Simulation summary

Compound & Case & Method & Remark & Result \\
\hline
(0001)-oriented 4H-SiC whose topmost Si atoms each carry one OH & reaction O-H* + MoF6 → O-MoF5* + HF, 0.98 nm² periodic slab, gas held at 10 Pa & transition-state theory on rev-vdW-DF2//r2SCAN+rVV10 & this method missed its lab check on sticking probabilities; a higher saddle may lie on the way; an electron probably moves on adsorption; on the hexagonally stacked one of this polytype's two terraces & Arrhenius activation energy E$_{a}$ with the adsorbed state as initial state, T = 250 °C 0.36 eV; log10 of the rate constant from the adsorbed state in s⁻¹ at 250 °C 6.5 \\
pre-reactive complex for gas-phase ligand exchange between MoOCl$_{3}$ and SiH$_{2}$I$_{2}$ to form MoOCl$_{2}$I and SiH$_{2}$ClI & multiplicity = 2 & ωB97M-V//ωB97X-D3(BJ) & not checked against measurements & enthalpy at 298 K with respect to the infinitely separated reactants -34.4 kJ/mol \\
Ga$_{2}$O$_{3}$ in the amorphous state & O atom (bonded to 3 Ga; 3.77 Å from the defect) (the lower in coupling of 2 such) at interstitial H (charge +1; as a hydroxyl; nearest metals Ga at 2.5 Å, Ga at 2.7 Å, Ga at 2.8 Å, Ga at 2.8 Å and Ga at 2.8 Å) & HSE06 on r2SCAN geometries & such values missed their lab check; a learned potential made the glass & C_Q (e²qQ/h) of ¹⁷O 5.76 MHz \\
monoclinic (P21/c) HfO2 with Yb on 12.5% of the cation sites and compensating vacancies on 3.12% of the O sites & stress-free, one quasi-random Hf28Yb4O62 cell & r2SCAN+rVV10 & not checked against measurements & smallest of the three pseudocubic lattice parameters 5.147 Å; length of the middle pseudocubic axis 5.184 Å; long-axis lattice parameter of the pseudocubic cell 5.304 Å \\
amorphous In-Ga oxide (In:Ga = 1:1) & O atom (bonded to 1 In and 2 Ga; 3.12 Å from the defect) at an O vacancy holding one H (charge -1; as H on metal; the missing O was bonded to 3 In and 1 Ga; nearest metals In at 2.0 Å, Ga at 2.1 Å, In at 2.2 Å, In at 2.4 Å and Ga at 3.2 Å) & HSE06 on r2SCAN geometries & such values missed their lab check; a learned potential made the glass; it may ionize in a larger cell; metals trap two of the electrons, and in HSE06 such forms are almost never as stable as charge +1 & C_Q (e²qQ/h) of ¹⁷O 5.36 MHz \\
gas-phase dissociative ionization e⁻ + TaO(OMe)2 → TaO(OMe)⁺ + OCH3 + 2 e⁻ & - & ωB97M-V//ωB97X-D3(BJ) & not checked against measurements & thermodynamic threshold (T = 0 K) 12.31 eV \\
electron-induced heterolytic cleavage of gas-phase N(OH) into the N cation and the OH anion & - & ωB97M-V//ωB97X-D3(BJ) & not checked against measurements & thermodynamic threshold (T = 0 K) 15.96 eV \\
bare ruthenium(0001) & full inhibitor layer of CF3COOH (bound by CF3COOH → C2O2F3* + ½ H2), inhibitor coverage 6.3 nm⁻² (molecules), 1.57 nm² cell & RPBE//r2SCAN+rVV10 & r2SCAN+rVV10 missed its lab check on layers' densities and losses & mean energy of reaction per molecule 0.06 eV; ΔE$_{r}$ of re-attaching the weakest-held molecule 2.24 eV \\
bare α-Al2O3(0001) & ordered monolayer of the phosphonic acid C6H6F9O3P (R-PO(OH)2 → RPO3H* + H*, R = 1H,1H,2H,2H-perfluorohexyl, H* on a surface anion), 2.56 molecules per nm², 1 per cell & rev-vdW-DF2 & this kind of calculation missed its lab check; protons moved, so the layer isn't quite the equation's product; includes a rearrangement of the surface & monolayer thickness (top atom of the uncoated surface to top atom of the molecules, excluding H) 8.9 Å \\
amorphous multicomponent oxide with In, Ga and Zn cations in a mole ratio of 2:1:2 & O atom (neighbours Zn at 1.95 Å (which has 4 O), In at 2.06 Å (5 O), In at 2.16 Å (5 O), In at 2.64 Å (6 O)), melt-quench model no. 4, without defects, 1 eV smearing, energy calibration from the experimental ZnO peak position & r2SCAN with a full core hole & such values missed their lab check; a learned potential made the glass & oxygen K-edge photoabsorption onset (defined by σ reaching 0.25 Mb) 531.59 eV; O K-edge absorption centroid position in the 528–548 eV window 538.01 eV; photon energy of the 1st of 3 absorption maxima at the oxygen K edge 533.4 eV; absorption peak position E$_{peak}$ at the O K edge (peak 2 of 3) 536.4 eV; E$_{peak}$ (O K-edge absorption, peak 3 of 3) 538.0 eV \\
single O atom adsorbed on Ta(110) & - & transition-state theory on PBEsol with r2SCAN+rVV10's prefactor & the same calculation in r2SCAN+rVV10 missed its lab check on barriers & k$_{hop}$ per path along the easiest direction (T = 25 °C) 3800 s⁻¹; k$_{hop}$ per path along the easiest direction (T = 100 °C) 280000 s⁻¹; k$_{hop}$ per path along the easiest direction (T = 250 °C) 3.7e+07 s⁻¹; k$_{hop}$ per path along the easiest direction (T = 400 °C) 5.6e+08 s⁻¹ \\
ligand substitution in aqueous medium ([Ti(OH)$_{4}$(H$_{2}$O)$_{2}$] + NH$_{3}$ ⇄ [Ti(NH$_{3}$)(OH)$_{4}$] + 2 H$_{2}$O) & - & LC-ωPBE-D3(BJ)/SMD//B3LYP-D4 with no outer waters & not checked against measurements, and ωB97M-V/SMD's mean absolute error on binding constants is 8.1 log units & decimal logarithm of the equilibrium constant K at 25 °C 6.7 \\
the fcc Rh(111) / 4 atomic planes of bcc Mo(110) / fcc Rh(111) junction & listed from the bottom up, matched at 6:5:6 surface cells, strained by up to 3%, each crystal's close-packed rows turned from the last one's by 19° then 19°, the two leads twinned & r²SCAN & this method missed its lab check; an idealized interface; it has moments that may be an artifact; a lower structure may exist & W$_{ad}$ of the Mo/upper Rh interface 4.88 J/m^2 \\
gas-phase dissociative electron attachment e⁻ + Me-amd → CH3NC(CH3)NCH2 + H⁻ & parent molecule: the neutral radical of the N,N'-dimethylacetamidinato ligand & r2SCAN-D4//ωB97X-D3(BJ) & not checked against measurements & thermodynamic threshold (T = 0 K) 1.28 eV \\
reaction cyclo[C(CHCH2)CCHCHCH]* → cyclo[C(CH)CCHCHCH]* + CH2* on Si-terminated IrSi(011) (axes b < a < c) & - & optB88-vdW//rev-vdW-DF2 & not checked against measurements & energy change of the surface reaction, each species adsorbed on its own 0.50 eV \\
the reaction Ni(CH2CHCH2)Cp(g) + 23 Al(CH3)2Cl(g) → NiAl3(s) + 17/2 AlCp(g) + 23/2 Al(CH3)Cl2(g) + 71/2 H2(g) & - & rev-vdW-DF2 & this method missed its lab check, putting depositions too far uphill & E$_{elec}$(products) − E$_{elec}$(reactants) 24.71 eV; thermodynamic driving force as ΔG of reaction at 200 °C, each gas at 1 bar 5.81 eV; thermodynamic driving force as ΔG of reaction at 300 °C, each gas at 1 bar 3.05 eV; thermodynamic driving force as ΔG of reaction at 400 °C, each gas at 1 bar 0.23 eV \\
atomic O adsorbed on Ir(111) precovered with 1.9 (MeCp) per nm² & simulation cell of 1.61 nm² in the surface plane & RPBE//rev-vdW-DF2 & the same calculation in rev-vdW-DF2 missed its lab check on clean surfaces & formation energy referenced to gas-phase H$_{2}$O and H$_{2}$ 0.95 eV \\
4H-SiC (P63mc) with Al on 2.08% of the C sites (1.0×10²¹ cm⁻³) & periodic array of neutral dopants, site beside 4 Si (hexagonal), at the undoped r2SCAN lattice, a competing form, moved to the site beside 4 Si (quasi-cubic), site symmetry 3m & r²SCAN & not checked against measurements & excess energy over the preferred structure with the dopant on a site of 3m symmetry 0.01 eV; mean radius R$_{1}$ of the first coordination shell of Al 2.202 Å; smallest interatomic separation between Al and its nearest neighbors (NN) 2.194 Å; largest distance from Al to a nearest neighbor 2.205 Å; Al displacement from the substitutional site 0.03 Å; total spin moment per impurity 1 Bohr magnetons \\
ZrO$_{2}$ (polar orthorhombic Pca2₁) doped with Y on 6.25% of the cation sublattice and charge-balanced by vacancies on 1.56% of O sites & film orientation (001), biaxial strain +2%, alloy model: one Zr$_{30}$Y$_{2}$O$_{63}$ SQS, domain state: single, tensor axes: 1 = long axis, 3 = P direction from the fluorite reference & r²SCAN & not checked against measurements & stiffness matrix element C44 74 GPa; stiffness matrix element C55 48 GPa; stiffness matrix element C66 82 GPa \\
amorphous SiO2 with 4.1 OH per nm² & reaction Ru(C6H6)(chd) → Ru(C6H6)* + chd (Ru(C6H6)(chd) = (benzene)(1,3-cyclohexadiene)ruthenium) at a full inhibitor layer of (dimethylamino)trimethylsilane (bound by SiMe3(NMe2) + H* → SiC3H9* + C2H7N; 2.8 per nm²), less one molecule per cell,, 1.45 nm² cell, gas at 10 Pa & transition-state theory on HSE06-D3(BJ)//r2SCAN+rVV10 & not checked against measurements; no saddle was found; one patch of a glass that a learned potential made; the products lie above the transition state; the slab has a lower form; with estimated vibrations & log10 of the net turnover frequency in s⁻¹ at 150 °C, neglecting competing reactions -31.2; log10 of the net turnover frequency in s⁻¹ at 250 °C, neglecting competing reactions -24.5; log10 of the net turnover frequency in s⁻¹ at 350 °C, neglecting competing reactions -19.9 \\
HfO$_{2}$ in the polar orthorhombic Pca2_1 structure with La replacing 6.25% and Gd replacing 6.25% of the cations, charge-balanced by vacancies on 3.12% of the O sites & 0 GPa, one Hf$_{28}$La$_{2}$Gd$_{2}$O$_{62}$ quasirandom supercell, spatially uniform +P to −P switching, tetragonal pathway & r²SCAN & not checked against measurements; includes an atom's hop to another site & energy barrier for polarization reversal 31.5 meV per formula unit; energy of the polarization-reversed state with respect to the starting state, for a fixed dopant arrangement 5.4 meV per formula unit; ferroelectric polarization P$_{s}$ along c, half of the total reversal 2P_s 36.3 μC/cm² \\
gas-phase reaction SiCl3(CH2CH2CH3) + Si(NH2)(OSiH3)3 → Si(OSiH3)3(NHSiCl2(CH2CH2CH3)) + HCl & second reactant: a molecular model of an amino group on oxide; surface modeled: silicon oxynitride & PBE0-D3(BJ)//ωB97X-D3(BJ) & not checked against measurements & enthalpic barrier at 298 K from infinitely separated reactants along the singlet reaction path 41.7 kJ/mol \\
addition reaction MoO$_{2}$F$_{2}$ + SiH$_{4}$ → MoH(O)(SiH$_{3}$O)F$_{2}$ in the gas phase & - & PBE0-D3(BJ)//ωB97X-D3(BJ) & not checked against measurements & enthalpic barrier at 298 K from infinitely separated reactants along the singlet reaction path 64.2 kJ/mol \\
wurtzite-structure GaN with 16.7% of its cation sites occupied by Sc & (0001) thin film under -2% biaxial strain, one quasirandom Ga$_{40}$Sc$_{8}$N$_{48}$ supercell & HSE06 on r2SCAN+rVV10 geometries & this method missed its lab check & theoretical band gap (counting any defect levels) 3.73 eV \\
atomic F adsorbed on Si-terminated ZrSi2(021) (axes c < a < b) & - & optB88-vdW//rev-vdW-DF2 & the same calculation in rev-vdW-DF2 missed its lab check & adsorption energy (negative values indicate binding) -5.34 eV; formation energy referenced to gas-phase HF and H$_{2}$ -1.55 eV \\
gaseous BOI & name: iodooxoboron & ωB97M-V//ωB97X-D3(BJ) & not checked against measurements & VIE 10.97 eV; adiabatic ionisation potential (AIP) 10.93 eV; AEA 0.69 eV; first VDE of the corresponding monoanion 2.31 eV \\
H adsorption on bare β-Si$_{3}$N$_{4}$(0001) & at an adsorbate coverage of 0.67 per square nanometre & rev-vdW-DF2//r2SCAN+rVV10 & not checked against measurements; the surface is metastable, as it has a lower form & E$_{ads}$ (negative for stable adsorption) -3.33 eV; energy of adsorption from half an isolated H$_{2}$ molecule -0.90 eV \\
hydrogenated amorphous silicon carbide (a-SiC:H, 42 at.% H, Si$_{40}$C$_{44}$H$_{60}$ cell) & one N2 molecule, guest in the most stable position of one cell, its centre 2.08 Å from the nearest atom of the empty glass, nearest guest–host pair N–H at 2.01 Å & r2SCAN+rVV10 & not checked against measurements; the glass is a bond-switching model & solution energy (relative to the free gas, negative if bound) 0.31 eV; solution-energy zero-point correction ΔE$_{ZPE}$ 0.05 eV \\
adsorbed CCO on Co(0001) & - & rev-vdW-DF2 & - & Bader net charge Q$_{ads}$ -0.59 e; adsorbate-induced work function change, one adsorbate per 0.85 nm² 0.22 eV; highest-frequency harmonic mode of the adsorbate 2071 cm-1 \\
InGaZnO$_{4}$ in the amorphous state & O atom (neighbours Ga at 1.82 Å (which has 4 O), Ga at 1.84 Å (4 O), Zn at 2.05 Å (6 O); 2.88 Å from the defect) at an O vacancy (charge 0; the missing O was bonded to 2 Ga and 1 Zn; nearest metals Ga at 1.1 Å, Zn at 2.1 Å, Ga at 2.8 Å, Ga at 3.0 Å and Ga at 3.2 Å), 1 eV broadening, energies calibrated against the measured ZnO peak & LAK with a full core hole on r2SCAN geometries & not checked against measurements; a learned potential made the glass & O K-edge σ$_{abs}$ at peak 1 of 4 0.77 Mb; σ$_{abs}$ at O K-edge peak 2 of 4 0.89 Mb; peak absorption cross section σ$_{peak}$ at the oxygen K edge (3rd peak out of 4) 0.89 Mb; absolute height of the 4th of 4 oxygen K-edge XAS peaks 0.75 Mb \\
the reaction CH2CC* → CH2C* + C* on Ru/Si-terminated CsCl-type RuSi(110) & - & harmonic transition-state theory on r2SCAN+rVV10//rev-vdW-DF2 & the same calculation in rev-vdW-DF2 missed its lab check on barriers & log10 of the forward rate constant in s⁻¹ at 200 °C -2.2; log10 of the forward rate constant in s⁻¹ at 300 °C 0.3; log10 of the forward rate constant in s⁻¹ at 400 °C 2.1; log10 of the site-normalized backward rate constant in s⁻¹ at unit coverages, 300 °C 0.6 \\
amorphous HfO$_{2}$ with 6.7 OH/nm² & reaction C3H9Si* + H2 → C3H10Si + H* at a full inhibitor layer of (dimethylamino)trimethylsilane (bound by SiMe3(NMe2) + H* → SiC3H9* + C2H7N; 2.5 per nm²), 1.19 nm² periodic slab, gas held at 10 Pa & transition-state theory on optB88-vdW//r2SCAN+rVV10 & r2SCAN+rVV10 missed its lab check on layers' densities and losses; one patch of a glass that a learned potential made; with estimated vibrations & log10 of the net turnover frequency in s⁻¹ at 150 °C, neglecting competing reactions -26.9; log10 of the net turnover frequency in s⁻¹ at 250 °C, neglecting competing reactions -21.4; log10 of the net turnover frequency in s⁻¹ at 350 °C, neglecting competing reactions -17.6; log10 of the net turnover frequency in s⁻¹ at 450 °C, neglecting competing reactions -14.9 \\